Simulation summary

PBE run on Ag2Al3 (P-3m1, No. 164) finished: cell volume per atom = 18.2 Å³ per atom
r2SCAN+rVV10 run on NaCuI2 (R-3m, No. 166) finished: calculated smallest direct gap = 1.970 eV
PET-OMat-S (machine-learned potential) run on Ga2InNSb2 (P3m1, No. 156) finished: elastic stiffness c11 = -117.7 GPa, elastic stiffness c12 = 207.7 GPa, elastic stiffness c13 = 31.50 GPa, elastic stiffness c33 = 100.4 GPa, elastic stiffness c44 = 14.35 GPa
PBEsol run on Cd6ZnSTe6 (Cm, No. 8), biaxially strained by +0.5% in the (100) plane finished: direction-averaged hole mass mh (harmonic mean) = 0.144 m_e, strain energy = 0.264 meV atom⁻¹, direction-averaged in-plane stress σip (positive for tension) = 0.376 GPa
PBE run on CoAuIn4 (R-3m, No. 166), biaxially strained by -2.4% in the (10-10) plane finished: lattice constant a = 4.598 Å, lattice parameter c = 21.97 Å, crystal density = 9.088 g/cm3, average distance from each atom to its closest neighbor = 2.658 Å, shortest In nearest-neighbour distance = 2.580 Å, distance from indium to the furthest atom in its first coordination sphere = 3.226 Å
GW (G₀W₀@PBE) run on Mg3ZnO4 (Pm-3m), +2.4% shear strain between [001] and [110] finished: calculated band-gap energy = 4.23 eV
PBEsol run on LaZn2 (P6/mmm, No. 191), shear strain of +2.25% between the [1-100] and [0001] directions finished: lowest optical-branch frequency at the BZ center (negative for an imaginary mode) = 119.3 1/cm
rev-vdW-DF2 run on ZnGe2SnTe5 (P3m1, No. 156) finished: density of states N(E) averaged over approximately EF ± 0.2 eV = 0.530 states/eV per atom